Computed values

Crystal & Space group & System & Functional & Remark & Result \\
\hline
Zr$_{2}$PdNiCu$_{2}$Ga$_{2}$ & P$\bar{4}$m2 & $\mathrm{Zn_{Ga}}$, 1/8 substitution & DFT (PBEsol) & - & D(E) averaged from about 0.4 eV below to about 0.4 eV above E$_{F}$ 0.460 states/eV per atom \\
intermetallic Ti$_{2}$NbRu$_{6}$Al$_{3}$ & C2/m & - & optB88-vdW & - & D(E) averaged from about 0.4 eV below to about 0.4 eV above E$_{F}$ 0.687 states/eV per atom \\
intermetallic ZrPdNiSn & F$\bar{4}$3m & $\mathrm{Ta_{Zr}}$, 1/8 substitution & SOGGA & - & D(E) averaged from about 0.4 eV below to about 0.4 eV above E$_{F}$ 0.497 states/eV per atom \\
Ba2Cu6P3 & P-62m & Ca substituting for Ba, 1 in 6 & DFT (PBEsol) & - & D(E) averaged from about 0.4 eV below to about 0.4 eV above E$_{F}$ 0.250 states/eV per atom \\
intermetallic La$_{3}$Rh$_{2}$In$_{3}$ & P31m & $\mathrm{Cd_{In}}$, 1/9 substitution & DFT (PBEsol) & - & D(E) averaged from about 0.4 eV below to about 0.4 eV above E$_{F}$ 0.731 states/eV per atom \\
strontium rhodium nickel antimonide Sr$_{2}$Rh$_{4}$NiSb$_{3}$ & P$\bar{4}$m2 & neutral $\mathrm{Va_{Sb}}$ (4-fold site), 30-site supercell & r2SCAN meta-GGA & - & D(E) averaged from about 0.4 eV below to about 0.4 eV above E$_{F}$ 0.702 states/eV per atom; spin polarization near the Fermi level -19.36 %; net magnetic moment of the simulation cell (spin only) 3.993 μB; maximum local spin moment 0.906 μB \\
δ-Al$_{3}$Ni$_{2}$ & - & $\mathrm{Pt_{Al}}$ (6-fold site), 1/18 substitution & r²SCAN+SOC & - & D(E) averaged from about 0.4 eV below to about 0.4 eV above E$_{F}$ 0.360 states/eV per atom \\
intermetallic Ca$_{2}$Ag$_{3}$AlSn$_{4}$ & P$\bar{4}$m2 & neutral $\mathrm{Ag_{i}}$, 30-site supercell & r2SCAN meta-GGA & - & D(E) averaged from about 0.4 eV below to about 0.4 eV above E$_{F}$ 0.204 states/eV per atom \\
calcium lanthanum silver silicide CaLaAgSi$_{3}$ & Fmmm & $\mathrm{Zn_{Si}}$ (site 1 of 2), 1/12 substitution & r²SCAN+SOC & - & D(E) averaged from about 0.4 eV below to about 0.4 eV above E$_{F}$ 0.336 states/eV per atom \\
lithium silver ruthenium oxide LiAg$_{3}$Ru$_{2}$O$_{6}$ & C2/m & - & r2SCAN meta-GGA & - & D(E) averaged from about 0.4 eV below to about 0.4 eV above E$_{F}$ 0.222 states/eV per atom; spin polarization near the Fermi level -98.80 %; maximum local spin moment 1.318 μB \\
tantalum molybdenum arsenide TaMoAs$_{2}$ & P$\bar{3}$m1 & $\mathrm{Ti_{Mo}}$, 1/9 substitution & r²SCAN+SOC & - & D(E) averaged from about 0.4 eV below to about 0.4 eV above E$_{F}$ 0.423 states/eV per atom \\
zinc molybdenum oxide Zn$_{2}$Mo$_{3}$O$_{8}$ & P6$_{3}$mc & - & DFT (PBEsol) & doubtful: this method may have relaxed the cell to another structure than the given one & D(E) averaged from about 0.4 eV below to about 0.4 eV above E$_{F}$ 0.105 states/eV per atom \\
vanadium cobalt gallium selenide V$_{3}$CoGaSe$_{8}$ & R3m & neutral $\mathrm{Ga_{Se}}$ (next to 1 Co, 1 Ga and 2 V), 26-site supercell & r2SCAN meta-GGA & - & D(E) averaged from about 0.4 eV below to about 0.4 eV above E$_{F}$ 0.288 states/eV per atom; spin polarization near the Fermi level 88.24 %; net magnetic moment of the simulation cell (spin only) 11 μB; maximum local spin moment 1.859 μB \\
1T-VSe$_{2}$ & - & - & BEEF-vdW & doubtful: it relaxed to a cell whose proportions differ from the given one's by over 8% & D(E) averaged from about 0.4 eV below to about 0.4 eV above E$_{F}$ 0.671 states/eV per atom; spin polarization near the Fermi level 27.83 %; maximum local spin moment 0.867 μB \\
strontium gallium germanide Sr$_{2}$Ga$_{2}$Ge & C2/m & neutral $\mathrm{Kr_{i}}$, 30-site supercell & DFT-LDA & - & D(E) averaged from about 0.4 eV below to about 0.4 eV above E$_{F}$ 0.436 states/eV per atom \\
ordered LaAs$_{0.8}$Sb$_{0.2}$ & Immm & $\mathrm{Te_{As}}$ (site 1 of 2), 1/12 substitution & r2SCAN meta-GGA & - & D(E) averaged from about 0.4 eV below to about 0.4 eV above E$_{F}$ 0.143 states/eV per atom \\